First-principles data

With r2SCAN, we obtain for CaMoO7W (No. 1) a bulk modulus B of 50 GPa.